Relaxed structures from a DFT study of these cases:
- an O vacancy with added S near the interface of orthorhombic Hf0.5Zr0.5O2(100) on amorphous SiO2
- an O vacancy near the interface of orthorhombic Hf0.5Zr0.5O2(100) on amorphous SiO2

They can include metastable forms and reference structures, such as a clean host or a free molecule. Learned potentials proposed many of the starting structures, and made any amorphous part.

A periodic cell (Hf25O173SSi37Zr25, charge +5, net moment 1 μB), relaxed in HSE06:
261
Lattice="11.3069 0 0 0.0483 11.343 0 0 0 25.8547" pbc="T T T"
O 2.819 5.948 0.127
O 11.188 10.202 0.06
O 6.737 0.965 0.18
O 9.294 1.758 0.25
O 4.918 7.614 0.205
O 0.298 6.672 0.298
O 7.241 8.766 0.262
O 2.443 10.868 0.385
O 4.864 4.017 0.453
Zr 2.445 1.753 0.902
Zr 9.114 3.994 0.905
Hf 1.064 4.869 0.9
Hf 3.524 9.21 1.012
Zr 11.279 8.499 1.138
Zr 4.622 5.788 1.19
Zr 6.832 10.605 1.274
Hf 10.463 0.512 1.428
Hf 5.931 2.67 1.357
Hf 8.214 7.293 1.361
O 4.253 1.497 1.806
O 8.794 10.644 1.778
O 10.907 3.599 1.855
O 6.56 6.093 1.863
O 1.829 8.371 1.903
O 7.715 3.218 2.438
O 2.04 3.31 2.448
O 0.933 0.992 2.502
O 9.911 7.823 2.525
O 5.346 10.02 2.451
O 3.289 5.501 2.647
O 8.889 5.502 2.572
O 4.157 7.85 2.629
O 11.033 10.127 2.707
O 6.511 0.926 2.768
O 0.735 6.031 2.936
O 7.499 8.575 2.967
O 9.809 1.522 3.141
O 5.337 3.847 3.074
O 3.018 10.641 3.084
Zr 2.427 7.233 3.55
Zr 4.602 0.412 3.585
Zr 0.285 2.733 3.582
Zr 7.06 4.992 3.589
Zr 9.263 9.584 3.668
Hf 5.644 8.502 3.919
Hf 7.976 1.702 4.011
Hf 3.452 3.961 3.956
Hf 10.315 6.189 3.953
Hf 1.252 10.784 3.979
O 3.512 1.869 4.519
O 5.854 6.436 4.474
O 1.267 8.692 4.524
O 10.377 4.129 4.558
O 8.149 10.999 4.585
O 9.612 7.979 5.018
O 0.524 1.185 5.124
O 7.348 3.443 5.088
O 2.783 5.705 5.091
O 5.084 10.253 5.067
O 1.691 3.448 5.214
O 8.483 5.704 5.179
O 3.957 7.986 5.237
O 10.714 10.277 5.337
O 6.224 1.182 5.361
O 4.705 4.138 5.725
O 0.181 6.418 5.729
O 6.998 8.734 5.651
O 2.458 10.986 5.768
O 9.2 1.894 5.854
Zr 2.336 1.699 6.244
Zr 9.146 3.97 6.231
Zr 4.619 6.227 6.173
Zr 0.101 8.516 6.226
Zr 6.891 10.774 6.237
Hf 8.162 7.308 6.472
Hf 5.912 2.774 6.617
Hf 1.404 5.028 6.566
Hf 3.674 9.585 6.559
Hf 10.4 0.491 6.655
O 6.457 6.125 7.098
O 1.944 8.454 7.134
O 4.185 1.624 7.224
O 10.955 3.897 7.257
O 8.662 10.759 7.322
O 3.179 5.568 7.646
O 9.894 7.895 7.614
O 5.454 10.121 7.708
O 0.847 1.053 7.769
O 7.686 3.337 7.772
O 8.838 5.581 7.799
O 4.321 7.873 7.812
O 2.034 3.304 7.86
O 6.558 1.062 8.039
O 11.052 10.132 7.954
O 7.547 8.356 8.23
O 0.819 6.2 8.347
O 5.344 3.888 8.389
O 3.094 10.687 8.381
O 9.8 1.667 8.668
Zr 6.995 5.146 8.823
Zr 2.536 7.361 8.766
Zr 4.741 0.523 8.907
Zr 0.211 2.823 8.905
Zr 9.171 9.571 8.89
Hf 3.519 3.99 9.149
Hf 10.259 6.309 9.072
Hf 5.761 8.543 9.142
Hf 1.252 10.812 9.211
Hf 7.874 1.922 9.379
O 5.691 6.489 9.686
O 1.402 8.771 9.746
O 3.63 1.956 9.853
O 10.557 4.367 9.99
O 9.749 8.019 10.141
O 2.807 5.73 10.185
O 8.421 0.008 10.373
O 8.47 5.912 10.36
O 5.215 10.225 10.402
O 0.573 1.225 10.498
O 1.748 3.412 10.465
O 7.288 3.669 10.468
O 3.909 8.051 10.486
O 7.425 9.112 10.522
O 10.848 10.282 10.532
O 6.173 1.288 10.617
O 4.65 4.24 11.027
O 0.115 6.576 11.039
O 2.674 11.072 10.973
O 9.143 2.328 11.317
Hf 10.092 0.609 11.436
Zr 4.487 6.268 11.431
Zr 0.231 8.552 11.418
Zr 2.466 1.672 11.466
Hf 1.265 5.078 11.463
Zr 9.069 4.34 11.584
Hf 8.316 7.617 11.622
Zr 6.732 10.818 11.601
Hf 3.579 9.486 11.912
O 6.436 6.675 12.037
Hf 5.955 3.036 12.117
O 1.822 8.891 12.46
O 11.013 4.102 12.553
O 4.137 1.724 12.732
O 2.433 6.191 12.74
O 9.77 8.633 12.683
O 8.897 6.047 12.969
O 7.058 8.893 12.991
O 6.537 1.163 13.14
O 4.548 7.84 13.091
O 4.915 10.63 13.057
O 1.459 0.648 13.221
O 7.483 4.106 13.177
O 9.683 11.13 13.162
O 2.077 3.62 13.277
Si 6.128 7.626 13.378
O 4.852 4.019 13.553
Si 5.066 0.763 13.737
Si 0.519 3.89 13.941
Si 9.785 9.708 13.944
Si 7.863 5.452 14.125
Si 3.471 3.933 14.33
Si 2.077 6.253 14.37
S 2.188 0.377 14.511
O 0.689 5.381 14.544
O 6.715 6.593 14.491
O 11.264 9.4 14.515
O 11.256 2.616 14.665
O 2.434 10.186 14.68
O 3.231 5.369 15.037
O 1.914 7.669 15.068
O 8.697 9.53 15.097
O 4.917 0.996 15.332
Si 1.299 9.111 15.33
O 3.132 2.778 15.394
O 8.628 5.161 15.501
O 0.067 0.379 16.067
Si 10.995 1.952 16.136
Si 4.281 2.144 16.364
O 9.436 2.026 16.457
O 9.46 7.467 16.453
O 5.25 3.41 16.587
Si 8.82 8.95 16.632
Si 9.334 5.89 16.813
O 1.127 9.51 16.865
O 0.59 2.81 17.15
O 10.729 5.118 17.077
Si 11.323 10.633 17.303
O 7.385 8.991 17.372
O 9.889 9.907 17.379
O 7.572 3.295 17.598
O 3.708 1.607 17.771
Si 8.789 2.334 17.923
Si 6.092 3.766 17.937
Si 11.165 3.92 18.103
O 8.585 5.761 18.205
O 6.072 5.326 18.346
O 0.248 0.17 18.607
O 8.37 0.952 18.593
O 9.896 3.16 18.765
Si 6.816 8.931 18.922
O 5.546 2.81 19.1
O 0.857 4.391 19.231
Si 7.334 5.955 19.194
O 5.21 8.941 19.171
Si 4.211 1.937 19.326
O 7.297 7.519 19.523
O 1.253 6.938 19.672
O 7.426 10.17 19.732
O 0.507 9.413 19.925
Si 8.307 0.107 19.971
O 4.583 0.564 20.049
Si 11.345 10.927 20.115
O 3.255 2.749 20.356
Si 1.214 5.472 20.351
O 9.792 10.947 20.446
O 7.502 5.116 20.552
Si 1.408 8.27 20.573
O 2.934 8.773 20.57
Si 4.536 8.78 20.656
O 2.665 5.187 20.963
O 7.787 1.1 21.101
O 0.78 0.425 21.208
O 5.089 4.374 21.261
Si 3.564 3.953 21.436
O 5.072 7.441 21.386
Si 4.595 0.188 21.638
O 0.172 5.483 21.595
O 5.012 9.972 21.645
Si 6.574 4.652 21.795
O 0.795 7.979 22.049
O 3.154 0.42 22.272
Si 7.124 1.702 22.411
O 7.174 3.304 22.421
O 5.626 1.105 22.481
Si 1.602 0.621 22.565
Si 0.339 6.593 22.768
O 6.457 5.816 22.911
Si 5.4 7.036 22.909
O 3.321 3.646 23.017
O 1.333 2.084 23.197
O 7.987 1.294 23.738
O 10.303 6.622 23.658
O 4.046 6.669 23.696
O 6.104 8.263 23.727
O 1.221 10.863 23.69
O 1.539 6.255 23.793
Si 2.489 2.795 24.105
Si 2.747 6.909 24.637
O 3.305 1.683 24.948
Si 7.91 1.789 25.244
Si 10.151 6.331 25.244
O 2.582 8.424 25.199
Si 5.863 8.651 25.243
Si 1.134 11.033 25.265
O 1.87 3.503 25.491
O 10.663 4.681 25.52
O 7.432 3.288 25.658
O 5.195 10.058 25.693
O 0.594 1.15 25.826
O 8.624 5.782 25.829
O 9.657 7.885 25.838

A periodic cell (Hf25O173SSi37Zr25, charge +4), relaxed in HSE06:
261
Lattice="11.3069 0 0 0.0483 11.343 0 0 0 25.8547" pbc="T T T"
O 2.827 5.963 0.135
O 11.186 10.217 0.05
O 6.731 0.993 0.174
O 4.919 7.627 0.217
O 9.291 1.794 0.27
O 0.3 6.698 0.305
O 7.237 8.791 0.269
O 4.867 4.051 0.44
O 2.436 10.884 0.386
Zr 2.43 1.772 0.913
Zr 9.103 4.03 0.917
Hf 1.063 4.891 0.902
Hf 3.522 9.231 1.024
Zr 11.271 8.524 1.148
Zr 4.617 5.804 1.217
Zr 6.82 10.633 1.276
Hf 10.456 0.532 1.427
Hf 5.918 2.7 1.355
Hf 8.208 7.322 1.372
O 4.242 1.529 1.807
O 8.782 10.67 1.775
O 10.895 3.634 1.856
O 6.555 6.127 1.869
O 1.823 8.393 1.901
O 7.694 3.248 2.438
O 2.02 3.337 2.442
O 5.33 10.041 2.446
O 0.918 1.021 2.496
O 9.899 7.853 2.535
O 3.251 5.525 2.648
O 8.871 5.533 2.583
O 4.144 7.87 2.641
O 11.022 10.153 2.7
O 6.494 0.953 2.759
O 0.71 6.063 2.946
O 7.485 8.6 2.978
O 9.793 1.548 3.136
O 5.31 3.902 3.055
O 3.004 10.669 3.076
Zr 4.59 0.439 3.595
Zr 0.261 2.766 3.585
Zr 7.04 5.029 3.604
Zr 2.408 7.254 3.562
Zr 9.251 9.614 3.681
Hf 5.632 8.525 3.931
Hf 7.959 1.728 4.01
Hf 3.427 3.992 3.967
Hf 10.292 6.222 3.97
Hf 1.24 10.81 3.978
O 3.484 1.899 4.505
O 5.833 6.462 4.483
O 1.248 8.718 4.519
O 10.343 4.159 4.553
O 8.12 11.024 4.577
O 9.582 8.012 5.037
O 0.502 1.212 5.111
O 7.323 3.473 5.081
O 2.753 5.731 5.098
O 5.062 10.273 5.058
O 1.665 3.476 5.213
O 8.457 5.746 5.205
O 3.942 8.003 5.247
O 6.192 1.209 5.34
O 10.698 10.305 5.315
O 4.691 4.176 5.714
O 0.154 6.443 5.733
O 6.971 8.758 5.673
O 9.173 1.926 5.84
O 2.439 11.009 5.759
Zr 2.302 1.725 6.247
Zr 9.115 4.005 6.241
Zr 4.587 6.255 6.203
Zr 0.081 8.541 6.226
Zr 6.863 10.805 6.255
Hf 8.123 7.348 6.522
Hf 10.379 0.525 6.638
Hf 5.886 2.802 6.607
Hf 1.369 5.052 6.588
Hf 3.645 9.594 6.568
O 6.423 6.181 7.127
O 1.921 8.446 7.122
O 4.15 1.674 7.19
O 10.919 3.898 7.243
O 8.664 10.782 7.286
O 3.145 5.578 7.649
O 9.878 7.912 7.634
O 5.409 10.146 7.68
O 0.819 1.069 7.762
O 7.657 3.362 7.762
O 8.785 5.613 7.826
O 4.277 7.897 7.848
O 1.987 3.32 7.861
O 11.061 10.141 7.899
O 6.537 1.075 7.985
O 7.527 8.466 8.305
O 5.306 3.902 8.382
O 0.762 6.2 8.361
O 3.051 10.71 8.363
O 9.769 1.645 8.647
Zr 2.498 7.365 8.789
Zr 4.708 0.552 8.873
Zr 0.176 2.832 8.911
Zr 6.947 5.171 8.868
Zr 9.245 9.616 8.86
Hf 10.194 6.327 9.115
Hf 3.484 3.962 9.174
Hf 5.719 8.587 9.206
Hf 1.247 10.815 9.222
Hf 7.845 1.943 9.344
O 5.666 6.523 9.714
O 1.317 8.76 9.706
O 3.539 1.908 9.837
O 10.461 4.347 9.947
O 2.757 5.725 10.174
O 9.614 8.043 10.181
O 5.101 10.333 10.316
O 8.387 11.278 10.31
O 8.417 5.91 10.401
O 10.772 10.273 10.447
O 0.506 1.212 10.495
O 6.132 1.337 10.544
O 1.689 3.406 10.474
O 7.238 3.679 10.451
O 3.87 8.068 10.554
O 7.109 9.009 10.796
O 4.591 4.214 11.01
O 0.038 6.548 11.037
O 2.535 10.975 11.037
O 9.047 2.289 11.252
Hf 10.014 0.59 11.368
Zr 0.126 8.532 11.386
Zr 2.39 1.628 11.52
Hf 1.242 5.077 11.466
Zr 4.446 6.25 11.46
Zr 9.006 4.317 11.58
Zr 6.582 10.922 11.558
Hf 8.21 7.589 11.763
Hf 3.473 9.431 12.045
Hf 5.897 2.999 12.134
O 6.373 6.462 12.128
O 1.742 8.627 12.403
O 10.974 4.037 12.488
O 4.142 1.726 12.631
O 2.483 6.094 12.733
O 9.748 8.645 12.715
O 8.832 5.952 13.021
O 4.973 10.561 12.999
O 6.422 1.123 13.095
O 9.758 11.156 13.131
O 7.498 3.947 13.213
O 4.532 7.717 13.164
O 1.733 0.775 13.334
O 2.031 3.577 13.273
O 7.151 8.517 13.327
O 4.796 3.999 13.545
Si 6.08 7.357 13.524
Si 4.903 0.709 13.769
Si 0.463 3.862 13.891
Si 9.876 9.752 13.946
Si 7.84 5.281 14.182
Si 3.419 3.866 14.321
Si 2.057 6.195 14.346
O 2.691 9.978 14.302
O 0.624 5.384 14.428
O 0.085 9.458 14.414
S 2.622 0.271 14.503
O 6.572 6.241 14.606
O 11.178 2.633 14.65
O 1.927 7.611 15.029
O 3.13 5.263 15.082
Si 1.478 9.137 15.134
O 8.855 9.63 15.162
O 5.122 1.081 15.368
O 3.16 2.662 15.356
O 8.691 5.069 15.525
O 0.062 0.384 16.008
Si 10.979 1.933 16.106
O 9.417 2.009 16.441
Si 4.344 2.143 16.368
O 9.483 7.432 16.399
O 5.185 3.498 16.628
Si 8.98 8.958 16.651
O 1.402 9.626 16.657
Si 9.376 5.865 16.801
O 0.575 2.785 17.133
O 10.783 5.124 17.093
Si 0.222 10.624 17.203
O 7.567 9.047 17.438
O 10.156 9.788 17.393
O 7.549 3.311 17.557
O 3.775 1.601 17.782
Si 8.761 2.34 17.885
Si 6.087 3.811 17.943
Si 11.17 3.893 18.097
O 8.628 5.758 18.201
O 6.108 5.366 18.375
O 0.498 0.116 18.535
O 8.313 0.971 18.574
O 9.875 3.153 18.737
Si 6.946 8.951 18.962
O 5.579 2.845 19.121
Si 7.394 5.965 19.206
O 5.33 8.955 19.176
Si 4.26 1.942 19.331
O 0.843 4.34 19.258
O 7.396 7.525 19.556
O 1.267 6.901 19.664
O 7.541 10.168 19.821
O 0.554 9.383 19.932
Si 8.391 0.144 19.96
Si 0.178 10.93 20.035
O 4.639 0.57 20.06
O 9.929 11.062 20.312
O 3.297 2.736 20.373
Si 1.215 5.441 20.355
O 3 8.725 20.499
O 7.54 5.119 20.565
Si 1.466 8.237 20.553
Si 4.601 8.768 20.632
O 2.671 5.164 20.964
O 7.914 1.116 21.129
O 0.91 0.401 21.162
O 5.11 4.393 21.276
Si 3.59 3.949 21.445
O 5.125 7.435 21.383
Si 4.65 0.181 21.643
O 0.184 5.478 21.61
O 5.033 9.959 21.641
Si 6.601 4.659 21.801
O 0.881 7.956 22.044
O 3.228 0.429 22.317
Si 7.193 1.705 22.413
O 7.197 3.308 22.421
O 5.71 1.075 22.471
Si 1.662 0.619 22.555
Si 0.374 6.593 22.775
O 6.483 5.818 22.925
Si 5.424 7.039 22.915
O 3.347 3.652 23.029
O 1.367 2.085 23.175
O 4.059 6.68 23.689
O 10.333 6.659 23.661
O 6.116 8.267 23.74
O 1.242 10.877 23.682
O 8.034 1.317 23.757
O 1.558 6.242 23.811
Si 2.498 2.806 24.109
Si 2.766 6.919 24.643
O 3.307 1.7 24.964
Si 10.155 6.36 25.247
O 2.598 8.436 25.195
Si 7.914 1.818 25.257
Si 5.86 8.663 25.252
Si 1.133 11.049 25.258
O 1.86 3.52 25.485
O 10.658 4.709 25.521
O 7.43 3.318 25.657
O 5.19 10.074 25.689
O 0.587 1.166 25.815
O 8.623 5.814 25.832
O 9.656 7.911 25.842
